| Compound | System | Method | Remark | Result |
|---|---|---|---|---|
| Pca21-phase ZrO2 doped with 6.25% Y and 3.12% Si (cation-site basis) and containing 1.56% compensating O vacancies (O-site basis) | cell and ions relaxed to zero stress, single Zr29Y2SiO63 SQS cell | r2SCAN+rVV10 | - | cell volume per cation 34.14 Å³; mean polar off-site displacement of the anion sublattice from fluorite 0.243 Å |
| polar orthorhombic (Pca21) ZrO2 with Ti on 6.25% of the cation sites | (111) film at +3% biaxial strain, one quasi-random Zr30Ti2O64 cell | r2SCAN+rVV10 | the polar phase is strongly distorted | cell volume per cation 34.76 Å³; mean polar off-site displacement of the anion sublattice from fluorite 0.198 Å; mean biaxial stress (tension positive) 6.1 GPa |
| GaN, layered hexagonal, buckling suppressed by constraint, Lu dopant on 8.33% of cation sites | epitaxially strained to the (0001) plane of the wurtzite phase at 0% biaxial strain, single Ga44Lu4N48 SQS | r2SCAN+rVV10 | - | cell volume per cation 22.77 Å³; ratio of lattice constants c/a 1.574; mean biaxial stress (tension positive) -18.0 GPa |
| antipolar orthorhombic (Pbca) Hf0.5Zr0.5O2 with Gd on 6.25% of the cation sites and Ta on 6.25% of the cation sites | stress-free, one quasi-random Hf14Zr14Gd2Ta2O64 cell | r2SCAN+rVV10 | - | cell volume per cation 33.52 Å³ |
| polar orthorhombic (Pca21) HfO2 | (001) film at -2% biaxial strain, uniform polarization reversal with the polar and spacer layers swapping roles | r2SCAN+rVV10 | - | saddle-point volume per cation site 32.23 Å³; theoretical band gap (at the transition state) 5.2 eV |
| Pca2₁ Hf0.5Zr0.5O2 with 6.25% Ti on the cation sites | (111) film, equibiaxial strain -1%, one SQS realization, cell contents Hf15Zr15Ti2O64 | r2SCAN+rVV10 | - | cell volume per cation 32.80 Å³; mean polar off-site displacement of the anion sublattice from fluorite 0.294 Å; mean biaxial stress (tension positive) -4.1 GPa |
| wurtzite Al0.67Sc0.33N with B on 16.7% of the cation sites | (0001) film at +2% biaxial strain, one quasi-random Al24Sc16B8N48 cell, uniform polarization reversal through the layered hexagonal structure | r2SCAN+rVV10 | - | saddle-point volume per cation site 20.88 Å³; axial ratio c/a of the saddle-point configuration 1.364; theoretical band gap (at the transition state) 1.8 eV |
| polar orthorhombic (Pca21) Hf0.5Zr0.5O2 with La on 12.5% of the cation sites and compensating vacancies on 3.12% of the O sites | stress-free, one quasi-random Hf14Zr14La4O62 cell, lowest unconstrained path found for polarization reversal in 32 formula units | r2SCAN+rVV10 | - | saddle-point volume per cation site 35.18 Å³; theoretical band gap (at the transition state) 3.9 eV |
| w-Al0.67Sc0.33N with 18.8% Ge and 6.25% compensating vacancies on the cation sublattice | cell and ions relaxed to zero stress, single Al20Sc16Ge9N48 SQS cell | r2SCAN+rVV10 | - | cell volume per cation 23.21 Å³; ratio of lattice constants c/a 1.497; average internal structural parameter u 0.4061 |
| antipolar orthorhombic Pbca Hf0.5Zr0.5O2 | coherent with the (001) plane of the polar phase at -1% biaxial strain, in its own most stable orientation, one SQS supercell (Hf16Zr16O64) | r2SCAN+rVV10 | - | cell volume per cation 32.99 Å³; mean biaxial stress (tension positive) -3.2 GPa |
| wurtzite Ga0.75Sc0.25N containing 16.7 at.% gadolinium relative to total cations | cell and ions relaxed to zero stress, single Ga28Sc12Gd8N48 SQS cell | r2SCAN+rVV10 | - | cell volume per cation 26.09 Å³; ratio of lattice constants c/a 1.540; average internal structural parameter u 0.3935 |
| aluminum-doped HfO2 in the polar Pca2_1 phase, Al on 6.25% of cation sites with compensating V_O on 1.56% of O sites | coherent with the (111) plane of the polar phase at -2% biaxial strain, in its own most stable orientation, one SQS supercell (Hf30Al2O63) | r2SCAN+rVV10 | the best-oriented polar phase is strongly distorted | cell volume per cation 32.57 Å³; mean biaxial stress (tension positive) -4.7 GPa |
| calcium-doped Hf0.5Zr0.5O2 in the polar Pca2_1 phase, Ca on 3.12% of cation sites with compensating V_O on 1.56% of O sites | (111) film biaxially strained by -3%, one Zr16Hf15CaO63 SQS, P reversal in 32 f.u., lowest path found, path unconstrained | r2SCAN+rVV10 | - | saddle-point volume per cation site 32.64 Å³; theoretical band gap (at the transition state) 4.1 eV |
| wurtzite Al0.75Sc0.25N with Hf on 12.5% of the cation sites and compensating vacancies on 4.17% of the cation sites | stress-free, one quasi-random Al28Sc12Hf6N48 cell | r2SCAN+rVV10 | - | cell volume per cation 23.22 Å³; ratio of lattice constants c/a 1.451; average internal structural parameter u 0.4185 |
| Pca2₁ Hf0.5Zr0.5O2 with 6.25% Ce on the cation sites | (111) film biaxially strained by 0%, one Hf15Zr15Ce2O64 SQS, P reversal in 32 f.u., lowest path found, path unconstrained | r2SCAN+rVV10 | - | saddle-point volume per cation site 34.03 Å³; theoretical band gap (at the transition state) 2.6 eV |
| scandium-doped ZrO2 in the polar Pca2_1 phase, Sc on 6.25% of cation sites with compensating V_O on 1.56% of O sites | (111) film biaxially strained by -3%, one Zr30Sc2O63 SQS, P reversal in 32 f.u., lowest path found, path unconstrained | r2SCAN+rVV10 | - | saddle-point volume per cation site 33.04 Å³; theoretical band gap (at the transition state) 4.1 eV |
| Zn-Hf co-doped wurtzite GaN with 4.17% Zn and 4.17% Hf on the cation sites | unstressed, one Ga44Zn2Hf2N48 SQS, +P to −P along the lowest unconstrained path located, 48 f.u. switched | r2SCAN+rVV10 | - | saddle-point volume per cation site 23.54 Å³; axial ratio c/a of the saddle-point configuration 1.642; theoretical band gap (at the transition state) 2.0 eV |
| wurtzite GaN with B on 16.7% of the cation sites | (0001) film at +1% biaxial strain, one quasi-random Ga40B8N48 cell, lowest unconstrained path found for polarization reversal in 48 formula units | r2SCAN+rVV10 | - | saddle-point volume per cation site 21.16 Å³; axial ratio c/a of the saddle-point configuration 1.639; theoretical band gap (at the transition state) 2.6 eV |
| h-BN-like bulk Al0.67Sc0.33N (layers kept flat) with 8.33% cation-site Mg and 8.33% anion-site O substitution | cell and ions relaxed to zero stress, single Al28Sc16Mg4N44O4 SQS cell | r2SCAN+rVV10 | - | cell volume per cation 22.09 Å³; ratio of lattice constants c/a 1.251 |
| Li-In co-doped wurtzite ZnO with 4.17% Li and 4.17% In on the cation sites | cell and ions relaxed to zero stress, single Zn44Li2In2O48 SQS cell | r2SCAN+rVV10 | - | cell volume per cation 23.57 Å³; ratio of lattice constants c/a 1.605; average internal structural parameter u 0.3807 |
| layered hexagonal (held flat) GaN with Si on 18.8% of the cation sites and compensating vacancies on 6.25% of the cation sites | stress-free, one quasi-random Ga36Si9N48 cell | r2SCAN+rVV10 | - | cell volume per cation 21.20 Å³; ratio of lattice constants c/a 1.450 |
| wurtzite AlN co-doped with Be on 4.17% of cation sites and O on 4.17% of anion sites | 0 GPa, one Al46Be2N46O2 quasirandom supercell, spatially uniform +P to −P switching through P6_3/mmc | r2SCAN+rVV10 | - | saddle-point volume per cation site 19.37 Å³; axial ratio c/a of the saddle-point configuration 1.292; theoretical band gap (at the transition state) 3.9 eV |
| strontium-doped Hf0.5Zr0.5O2 in the polar Pca2_1 phase, Sr on 3.12% of cation sites with compensating V_O on 1.56% of O sites | (001) film, equibiaxial strain +1%, one SQS realization, cell contents Zr16Hf15SrO63 | r2SCAN+rVV10 | - | cell volume per cation 34.24 Å³; mean polar off-site displacement of the anion sublattice from fluorite 0.271 Å; mean biaxial stress (tension positive) 4.3 GPa |
| wurtzite Al0.75Sc0.25N with Y on 8.33% of the cation sites | (0001) film at 0% biaxial strain, one quasi-random Al32Sc12Y4N48 cell, lowest unconstrained path found for polarization reversal in 48 formula units | r2SCAN+rVV10 | - | saddle-point volume per cation site 23.81 Å³; axial ratio c/a of the saddle-point configuration 1.553; theoretical band gap (at the transition state) 3.5 eV |